First-principles data

Task: estimate the TM result for V2In (space group I4/mmm) (+1.5% uniaxial strain along [001]).
Answer: electronic density of states near the Fermi level (within about 0.2 eV) 0.731 states/eV per atom and mean carrier speed at the Fermi energy 3.384 10⁵ m/s

Q: What does v2-sregTM give for In4NP2As (space group R3m) (at 4 GPa)?
A: The electronic density of states near the Fermi level (within about 0.2 eV) is 0.070 states/eV per atom.

Q: What does r2SCAN give for SbRh3 (space group Pm-3m) (-1.2% biaxial strain in the (001) plane)?
A: The electronic density of states near the Fermi level (within about 0.2 eV) is 0.470 states/eV per atom, the mean carrier speed at the Fermi energy is 3.736 10⁵ m/s, the strain energy is 5.025 meV/atom and the average in-plane normal stress (+ tensile, − compressive) is -4.526 GPa.

Task: estimate the HSE06 result for Ni3CoFe2 (space group P2/m, #10) (on the lattice of Fe2CoPt3) (remark: doubtful: the cell isn't fully relaxed).
Answer: electronic density of states near the Fermi level (within about 0.2 eV) 0.357 states/eV per atom, degree of spin polarisation around EF -26.20 % and maximum local spin moment 3.528 μ_B

Task: estimate the PBEsol result for VMo2Ti (space group F-43m, #216).
Answer: electronic density of states near the Fermi level (within about 0.2 eV) 1.263 states/eV per atom, mean carrier speed at the Fermi energy 4.442 10⁵ m/s, Voigt–Reuss–Hill shear modulus 61.19 GPa, Young's modulus E in the Hill approximation 167.4 GPa, C11 331.0 GPa and C12 152.6 GPa

Q: What does AM05 give for CoZn2MnSe4 (space group P-42m, #111) (+1.5% uniaxial strain along [001], other dimensions held)?
A: The electronic density of states near the Fermi level (within about 0.2 eV) is 0.751 states/eV per atom, the degree of spin polarisation around EF is -11.27 % and the maximum local spin moment is 3.987 μ_B.

Task: estimate the HSE06 result for NbHfY2Si2 (space group P-4m2, #115) (on the lattice of Y2TaNbSi2).
Answer: electronic density of states near the Fermi level (within about 0.2 eV) 0.609 states/eV per atom

Task: estimate the OFR2 result for PbHgCu2SSe3 (space group Cm, #8).
Answer: electronic density of states near the Fermi level (within about 0.2 eV) 0.297 states/eV per atom

Task: estimate the r2SCAN+SOC result for Cu4Hg (space group I4/m, #87) (+2% uniaxial strain along [110]).
Answer: electronic density of states near the Fermi level (within about 0.2 eV) 0.275 states/eV per atom

Task: estimate the TM result for MoCd4 (space group Im-3m).
Answer: electronic density of states near the Fermi level (within about 0.2 eV) 0.767 states/eV per atom, degree of spin polarisation around EF -39.35 % and maximum local spin moment 1.684 μ_B

Task: estimate the HSE06 result for CdLa2O2 (space group I4/mmm, #139) (on the lattice of La2ZnO2).
Answer: electronic density of states near the Fermi level (within about 0.2 eV) 0.388 states/eV per atom

Task: estimate the mBEEF result for Ti2Nb (space group Fd-3m, #227) (on the lattice of NbV2).
Answer: electronic density of states near the Fermi level (within about 0.2 eV) 1.719 states/eV per atom

Q: What does PBEsol give for In2Mg2Sr (space group I4/mmm, #139)?
A: The electronic density of states near the Fermi level (within about 0.2 eV) is 0.444 states/eV per atom.

Task: estimate the BEEF-vdW result for GeSi6C (space group R3m) (+0.8% uniaxial strain along [1-100]).
Answer: electronic density of states near the Fermi level (within about 0.2 eV) 0.042 states/eV per atom, strain energy 0.548 meV/atom and applied uniaxial stress (σ > 0 for tension) 1.229 GPa

Q: What does HSE06 give for Ti5Mg (space group P-6m2, #187) (at 10 GPa)?
A: The electronic density of states near the Fermi level (within about 0.2 eV) is 0.490 states/eV per atom.

Task: estimate the vdW-DF3-opt1 result for TaPt5 (space group C2/m).
Answer: electronic density of states near the Fermi level (within about 0.2 eV) 0.664 states/eV per atom

Task: estimate the rMS-RPBEl result for Au5SiP (space group P4/mmm).
Answer: electronic density of states near the Fermi level (within about 0.2 eV) 0.289 states/eV per atom

Q: What does PBEsol give for EuB2 (space group I4/mmm, #139) (remark: not the ground state)?
A: The electronic density of states near the Fermi level (within about 0.2 eV) is 1.260 states/eV per atom, the mean carrier speed at the Fermi energy is 2.346 10⁵ m/s, the degree of spin polarisation around EF is 53.01 %, the C11 is 121.9 GPa, the C12 is 61.36 GPa and the C13 is -3.99 GPa.

Task: estimate the SG4 result for InCdSr (space group C2/m, #12).
Answer: electronic density of states near the Fermi level (within about 0.2 eV) 0.467 states/eV per atom

Q: What does r2SCAN+D3(BJ) give for Ga3InNAs3 (space group Pm, #6) (+3% biaxial strain in the (010) plane)?
A: The electronic density of states near the Fermi level (within about 0.2 eV) is 0.056 states/eV per atom, the strain energy is 20.20 meV/atom and the average in-plane normal stress (+ tensile, − compressive) is 5.075 GPa.

Task: estimate the WC result for MoAgNi2 (space group I4/mmm).
Answer: electronic density of states near the Fermi level (within about 0.2 eV) 1.103 states/eV per atom and mean carrier speed at the Fermi energy 1.957 10⁵ m/s

Task: estimate the SCAN result for WTiSSe3 (space group P3m1, #156).
Answer: electronic density of states near the Fermi level (within about 0.2 eV) 0.270 states/eV per atom

Q: What does MS-B86bl give for RuCoNiAl3 (space group P4mm) (+2% biaxial strain in the (001) plane, other dimensions held)?
A: The electronic density of states near the Fermi level (within about 0.2 eV) is 0.361 states/eV per atom, the strain energy is 12.20 meV/atom and the average in-plane normal stress (+ tensile, − compressive) is 7.822 GPa.

Q: What does PBEsol give for GeZr3C3Sn (space group Amm2, #38) (on the lattice of GeTa3C3Sn)?
A: The electronic density of states near the Fermi level (within about 0.2 eV) is 0.318 states/eV per atom.